Mo1 Nb1 S4, Bi incorporated on the Mo sublattice in a sheet, -1% in-plane biaxial strain, 16.7% Bi doping by PBE -> electronic DOS in a window of about ±0.4 eV centered on the Fermi energy 0.371 states/eV per atom
hexagonal Cr1 Mo1 Te4 [P-6m2] by r²SCAN -> electronic DOS in a window of about ±0.4 eV centered on the Fermi energy 0.301 states/eV per atom, spin polarization near the Fermi level 50.91 %, largest single-site spin moment (m_max) 2.877 μB
YGa2 [P6/mmm], Li substituting for Ga, 1 in 16 by PBEsol -> electronic DOS in a window of about ±0.4 eV centered on the Fermi energy 0.427 states/eV per atom
trigonal Pd1 Pt1 Te4 [P-3m1], Se incorporated on the Te sublattice (next to 3 Pt), on 1 of 16 sublattice sites by PBE -> electronic DOS in a window of about ±0.4 eV centered on the Fermi energy 0.424 states/eV per atom
tetragonal Bi2 Hf1 Sb4 Sr1 [P4/mmm] by LAK -> electronic DOS in a window of about ±0.4 eV centered on the Fermi energy 0.562 states/eV per atom
rhombohedral C1 N1 Ti1 Zr1 [R3m] by PBEsol -> electronic DOS in a window of about ±0.4 eV centered on the Fermi energy 0.292 states/eV per atom
monoclinic Fe1 Pt1 [C2/m] by r²SCAN -> electronic DOS in a window of about ±0.4 eV centered on the Fermi energy 0.773 states/eV per atom, spin polarization near the Fermi level -61.89 %, largest single-site spin moment (m_max) 3.194 μB [measured: Fe1 Pt1 (chemically ordered): ordered moment = 2.8 μB (for Fe, neutron diffraction)]
trigonal ordered W₀.₂₅Mo₀.₇₅N [P-3m1] by PBEsol -> electronic DOS in a window of about ±0.4 eV centered on the Fermi energy 0.404 states/eV per atom
orthorhombic ordered TiSe₀.₅S₀.₅ [Imm2], Te incorporated on the Se sublattice, 12.5% Te substitution by PBEsol -> electronic DOS in a window of about ±0.4 eV centered on the Fermi energy 0.349 states/eV per atom
WMo2ReS8 [Imm2], N substituting for S (site 4 of 4), 6.25% N by PBE+D3(BJ) (remark: doubtful) -> electronic DOS in a window of about ±0.4 eV centered on the Fermi energy 0.172 states/eV per atom
trigonal Al1 C1 Ta1 Ti1 [P-3m1], Mo incorporated on the Ti sublattice, on 1 of 8 sublattice sites by PBEsol -> electronic DOS in a window of about ±0.4 eV centered on the Fermi energy 0.358 states/eV per atom
Y2CuGa8 [Cmmm], Ge substituting for Ga (site 2 of 3), 1 in 24 by r2SCAN+rVV10 -> electronic DOS in a window of about ±0.4 eV centered on the Fermi energy 0.334 states/eV per atom
hexagonal Bi1 Rb3 [P6₃/mmc], neutral Rb monovacancy (11-fold site), supercell size: 24 atoms by PBE (remark: doubtful) -> electronic DOS in a window of about ±0.4 eV centered on the Fermi energy 0.360 states/eV per atom
orthorhombic Mo1 Ta2 [Fmmm] by PBE -> electronic DOS in a window of about ±0.4 eV centered on the Fermi energy 0.885 states/eV per atom
trigonal Al2 C4 Mo3 Ti3 [P3m1], Mn incorporated on the Mo sublattice (site 1 of 3), 16.7% Mn substitution by LDA -> electronic DOS in a window of about ±0.4 eV centered on the Fermi energy 0.544 states/eV per atom, total magnetic moment per cell 0.000 μB, largest single-site spin moment (m_max) 0.001 μB
Ti3S5Se, neutral Ti vacancy (next to 6 S) in a sheet, 27-atom cell by r²SCAN (remark: doubtful: the average over energy may be far from the value at the Fermi level itself, and can even change the other way) -> electronic DOS in a window of about ±0.4 eV centered on the Fermi energy 0.031 states/eV per atom
rhombohedral Bi [R-3m], neutral interstitial H atom, supercell size: 32 atoms by PBE -> electronic DOS in a window of about ±0.4 eV centered on the Fermi energy 0.271 states/eV per atom
fluorite-type CoSi₂ [Fm-3m], Cu incorporated on the Co sublattice, on 1 of 8 sublattice sites by AM05 -> electronic DOS in a window of about ±0.4 eV centered on the Fermi energy 0.287 states/eV per atom
HfZrTiN3 [P3m1], S substituting for N (next to 3 Hf and 3 Zr), 16.7% S by AM05 -> electronic DOS in a window of about ±0.4 eV centered on the Fermi energy 0.353 states/eV per atom
cubic Hg1 Li2 Na1 [Fm-3m] by RPBE -> electronic DOS in a window of about ±0.4 eV centered on the Fermi energy 0.431 states/eV per atom
cubic Pt2 Th1 [Fd-3m] by WC -> electronic DOS in a window of about ±0.4 eV centered on the Fermi energy 0.760 states/eV per atom
trigonal N2 Nb1 Ti1 [P3m1], C incorporated on the N sublattice (next to 1 Nb and 3 Ti), 25% C substitution by WC -> electronic DOS in a window of about ±0.4 eV centered on the Fermi energy 0.657 states/eV per atom
hexagonal Mo1 S4 Ta1 [P-6m2] by PBEsol (remark: doubtful) -> electronic DOS in a window of about ±0.4 eV centered on the Fermi energy 0.327 states/eV per atom
CsCl-type AgLi by r²SCAN -> electronic DOS in a window of about ±0.4 eV centered on the Fermi energy 0.258 states/eV per atom
monoclinic C2 Hf1 Ta1 [Cm], N incorporated on the C sublattice (site 1 of 6), 8.33% N substitution by r²SCAN -> electronic DOS in a window of about ±0.4 eV centered on the Fermi energy 0.254 states/eV per atom
δ-AuSn [P6₃/mmc], Cd incorporated on the Sn sublattice, on 1 of 16 sublattice sites by PBE -> electronic DOS in a window of about ±0.4 eV centered on the Fermi energy 0.345 states/eV per atom
tetragonal Ge4 Mo3 Si4 W1 [P4mm] by PBE -> electronic DOS in a window of about ±0.4 eV centered on the Fermi energy 0.200 states/eV per atom
AuCu [P-6m2] by PBE (remark: doubtful) -> electronic DOS in a window of about ±0.4 eV centered on the Fermi energy 0.310 states/eV per atom
InSn3 [I4/mmm] by LDA -> electronic DOS in a window of about ±0.4 eV centered on the Fermi energy 0.491 states/eV per atom
tetragonal Ca1 Ge2 Ru2 [I4/mmm], neutral Ge monovacancy, supercell size: 25 atoms by PBE -> electronic DOS in a window of about ±0.4 eV centered on the Fermi energy 0.671 states/eV per atom
hexagonal Mo1 S2 Se2 Ta1 [P-6m2], As incorporated on the S sublattice, on 1 of 8 sublattice sites by vdW-DF-cx -> electronic DOS in a window of about ±0.4 eV centered on the Fermi energy 0.401 states/eV per atom
trigonal C3 Nb1 Si2 [P3m1], B incorporated on the C sublattice (next to 1 Nb and 3 Si), on 1 of 12 sublattice sites by PBEsol -> electronic DOS in a window of about ±0.4 eV centered on the Fermi energy 0.328 states/eV per atom